Simulation summary

| formula | symmetry | case | functional | remark | result |
|---|---|---|---|---|---|
| amorphous InGaZnO4 with a low mass density of 4.75 g cm⁻³ | - | In atom (bonded to 4 O; 3.99 Å from the defect) at interstitial H (charge -1; as H on metal; nearest metals Zn at 1.7 Å, In at 2.1 Å, Zn at 2.9 Å, In at 2.9 Å and Ga at 3.3 Å) | HSE06 on r2SCAN geometries | such values missed their lab check, which had only other elements; a learned potential made the glass; usually not the lowest form at this charge; the sign means little, as η is near 1 | indium-115 quadrupolar coupling C_Q 142 MHz |
| Si | No. 227 | interstitial chromium atom at a 90° Shockley partial dislocation, Burgers vector 1/6⟨112⟩, line along ⟨110⟩, glide plane (111), core structure: glide set, with the double-period reconstruction, one defect per 15.4 Å of line | r2SCAN meta-GGA | this method missed its lab check | dislocation binding energy of the defect with charge +1, positive if attractive 0.40 eV |
| the aqueous equilibrium [Zn(OH)3(H2O)]⁻ ⇌ [Zn(OH)4]²⁻ + H⁺ | - | - | ωB97M-V/C-PCM//B3LYP-D4 with no outer waters and a literature proton hydration energy | the same calculation in ωB97M-V/SMD missed its lab check | −log₁₀ Ka (T = 25 °C) 19.4 |
| TiN | No. 225 | free-standing (100) slab, 0.64 nm thick,, 3 atomic layers, 300 K, current along [011] | RPBE on rescaled r2SCAN geometries | not checked against measurements | Sharvin conductance per unit width 9.63 G₀/nm; conductance per unit cross-section in the ballistic limit 1.16 ×10¹⁵ S/m²; ballistic G/A as a fraction of the bulk value 0.946; σ/σ_bulk (same constant τ) 0.923 |
| amorphous SiO2 with 4.1 OH groups/nm² | - | O atom (in a molecule with no bond to the surface; bonded to C; one of 3 alike) of intact adsorbed tricarbonyl(1,3-cyclohexadiene)ruthenium, coverage 0.69 per nm² | PBEsol ΔSCF on r2SCAN+rVV10 geometries | not checked against measurements; one small patch, and a learned potential made the glass; the surface is metastable, as it has a lower form | core-level O 1s binding-energy shift (relative to O bonded to C in gaseous Ru(chd)(CO)3) -0.51 eV |
| zinc-blende ZnS(110), with one H2S for each top Zn, a third of them split into SH and H | - | band of the S-H stretch of SH2 bonded to Zn (the 2nd highest in wavenumber of 6 such; 3 modes per cell), 1.2 nm² cell | rev-vdW-DF2 | - | bond length averaged over the stretching bonds 1.377 angstrom |
| SiH4 adsorbed at a fluorinated α-Al2O3(1-102) surface carrying 8.2 singly coordinated and 8.2 bridging F atoms per nm² | - | coverage 0.82 per nm², intact | RPBE-D3//r2SCAN+rVV10 | not checked against measurements; the surface is metastable, as it has a lower form | binding energy to the surface (negative if bound) -0.18 eV |
| amorphous Ga-Zn oxide (Ga:Zn = 2:1) | - | Ga atom (bonded to 6 O; 2.93 Å from the defect) at interstitial H (charge -1; as a hydroxyl; nearest metals Zn at 2.4 Å, Zn at 2.5 Å, Zn at 2.6 Å, Zn at 2.8 Å and Ga at 2.8 Å) | LAK on r2SCAN geometries | such values missed their lab check; a learned potential made the glass; metals trap two of the electrons, and in HSE06 such forms are almost never as stable as charge +1; includes a lasting rearrangement of the glass | NQCC C_Q for Ga-71 -14.3 MHz |
| surface reaction Co(CH2CCH2)(CO)_ads → Co(CH2CCH2)_ads + CO_ads over Co(0001) | - | - | harmonic transition-state theory on RPBE//rev-vdW-DF2 | - | log10 of the forward rate constant in s⁻¹ at 200 °C 9.7; log10 of the forward rate constant in s⁻¹ at 300 °C 10.3; log10 of the forward rate constant in s⁻¹ at 400 °C 10.8; log10 of the reverse reaction rate per site in s⁻¹ at unit coverages and 300 °C 11.2 |
| single molybdenum adatom at an A-type step, with its square microfacet, on Rh(111) | - | - | DFT (PBEsol) | the same calculation in r2SCAN+rVV10 missed its lab check on metal adatoms; one such structure, met by chance | atomic adsorption energy with respect to the isolated atom, once incorporated into or reconstructing the surface -7.179 eV |
| bare Ru(0001) | - | reaction RuCp2 → C10H9Ru* + H* (by C-H scission; RuCp2 = bis(cyclopentadienyl)ruthenium) at a full inhibitor layer of butylphosphonic acid (bound by BuPO3H2 → PC4H10O3* + ½ H2; 5.7 per nm²), 1.57 nm² cell, gas at 10 Pa | transition-state theory on rev-vdW-DF2//r2SCAN+rVV10 | not checked against measurements; a structure isn't fully relaxed; an inhibitor lifts off the surface, over an unknown barrier; from a constrained structure, not a true saddle; includes a rearrangement of the surface; the final products' energy is unknown; the inhibitors move aside, over an unknown barrier; the reference layer relaxed to a lower form; with estimated vibrations | log₁₀ of the net reaction rate per surface site (s⁻¹) at 150 °C, side reactions ignored -52.4; log₁₀ of the net reaction rate per surface site (s⁻¹) at 250 °C, side reactions ignored -42.5; log₁₀ of the net reaction rate per surface site (s⁻¹) at 350 °C, side reactions ignored -35.7 |
| monoclinic HfO2(-111) hydroxylated to 2.3 bridged and 2.3 terminal OH groups/nm² | - | surface O atom (bonded to 3 Hf, and to Mo of the adsorbate; 1.1 Å below the adsorbate-free surface's top heavy atom) beside the adsorbed product of the step O-H* + MoF6 → O-MoF5* + HF, coverage 0.76 per nm² | r2SCAN on r2SCAN+rVV10 geometries | the product may have lower forms | Q_Bader of O (ground state) -1.23 e; O Bader charge (core-hole state, incl. hole charge) -0.79 e |